LDA predicts that HgBaCsSb [F-43m, #216] has a ΔH<sub>f</sub> of -0.62 eV per atom. SOGGA11 predicts that Al3InNP2As [Pm] has a ΔH<sub>f</sub> of -0.52 eV per atom. r²SCAN gives TiW<sub>4</sub>Ta<sub>2</sub> [R-3m, #166] a ΔH<sub>f</sub> of -0.04 eV per atom. LDA gives PbZrO<sub>4</sub> [I4<sub>1</sub>/a, #88] (remark: doubtful: it includes the strain energy of another functional's geometry) a ΔH<sub>f</sub> of -2.58 eV per atom. PET-OMAD-S (machine-learned potential) gives AlAgCa<sub>2</sub>Te<sub>4</sub> [I-42m, #121] a ΔH<sub>f</sub> of -0.77 eV per atom. WC predicts that Zn<sub>2</sub>AgY [Fm-3m, #225] (remark: doubtful: it includes the strain energy of another functional's geometry) has a ΔH<sub>f</sub> of -0.32 eV per atom. PET-MAD-S 1.6 (machine-learned potential) gives Ag<sub>3</sub>Fr<sub>2</sub>I<sub>2</sub>Br<sub>3</sub> [C2/m, #12] a ΔH<sub>f</sub> of -1.08 eV per atom. PBEsol predicts that Y<sub>2</sub>SbSe [P4/mmm, #123] has a ΔH<sub>f</sub> of -1.53 eV per atom. PET-OMat-S (machine-learned potential) gives CdScLaZn [F-43m, #216] a ΔH<sub>f</sub> of -0.25 eV per atom. r²SCAN predicts that Cd<sub>2</sub>Si [Fm-3m, #225] has a ΔH<sub>f</sub> of 0.21 eV per atom. HSE06 gives Cd5Hg3S8 [P3m1] a ΔH<sub>f</sub> of -0.59 eV per atom. rVV10 gives As4Se4I3Br [Cm] a ΔH<sub>f</sub> of -0.37 eV per atom. LDA predicts that BaSr2Al2MoO9 [P-3m1] (remark: doubtful: it includes the strain energy of another functional's geometry) has a ΔH<sub>f</sub> of -3.16 eV per atom. HSE06 gives AuCu2Sn [I-4m2] (remark: doubtful: it includes the strain energy of another functional's geometry) a ΔH<sub>f</sub> of -0.04 eV per atom. HSE06 gives CdLaAuGa [F-43m] a ΔH<sub>f</sub> of -0.59 eV per atom. LDA gives GaAgSSe [C2/m, #12] (remark: doubtful: it includes the strain energy of another functional's geometry) a ΔH<sub>f</sub> of -0.15 eV per atom. AM05 predicts that Mg<sub>3</sub>STe<sub>2</sub> [Imm2, #44] has a ΔH<sub>f</sub> of -0.95 eV per atom. rVV10 predicts that ordered TiS<sub>1.25</sub>Te<sub>0.75</sub> [P3m1, #156] has a ΔH<sub>f</sub> of -1.12 eV per atom. optB86b-vdW gives KAgC2 [P4/mmm] a ΔH<sub>f</sub> of 0.34 eV per atom. MACE-MPA-0 (machine-learned potential) gives orthorhombic V2CrMoPt8 [#69] (remark: not the ground state) a ΔH<sub>f</sub> of -0.42 eV per atom. r2SCAN+SOC gives TlNa<sub>2</sub>Cl<sub>3</sub> [Immm, #71] a ΔH<sub>f</sub> of -1.72 eV per atom. rev-vdW-DF2 gives InAl<sub>2</sub>RhMg<sub>2</sub> [C2/m, #12] a ΔH<sub>f</sub> of -0.29 eV per atom. mBEEF gives ordered Al<sub>0.375</sub>In<sub>0.625</sub> [Amm2, #38] a ΔH<sub>f</sub> of 0.15 eV per atom. MACE-MPA-0 (machine-learned potential) predicts that HfCa<sub>2</sub>Se<sub>4</sub> [I4/mmm, #139] has a ΔH<sub>f</sub> of -1.51 eV per atom.